Simulation summary

crystal; symmetry; system; method; remark; result
a parallel bilayer of MgI2 in AbC BcA stacking; -; sites lettered from the bottom, anions in capitals; r2SCAN+rVV10; not checked against measurements; ΔE relative to AbC AbC stacking 1.82 meV per unit cell
surface step Si2H6* + Cl* → SiH3SiH2* + HCl* on the Si-terminated Mo3Si(110) surface carrying 8.9 preadsorbed Cl per nm²; -; surface cell area 1.35 nm²; harmonic transition-state theory on rev-vdW-DF2; "this method missed its lab check on clean surfaces' barriers; the layer rearranges into a higher form than its reference, and a lower one may exist; the barrier may be too high, as the path starts above the reactants' lowest state; the surface itself rearranges"; log₁₀(k_−1/s⁻¹), reverse step, per site with θ = 1 for each reacting adsorbate, T = 300 °C 1.1
CoGe2Y; No. 63; -; DFT-HSE06; "not checked against measurements; this method has a lower state, which isn't used"; "spin-summed Fermi surface area 22.3 Å⁻²; average carrier speed at the Fermi level 7.58 ×10⁵ m/s; density of states at the Fermi level 0.326 states/(eV atom)"
monoclinic HfO2; No. 14; complex of Sc on the Hf site and an interstitial Li atom, charge 0, atom: Sc with 7 O at 2.07 to 2.37 Å and 1 Li at 2.36 Å, part of the defect; PBEsol ΔSCF on r2SCAN geometries; such values missed their lab check, which had only other elements; Sc 2p BE shift referenced to the scandium-on-hafnium defect with charge -1 0.13 eV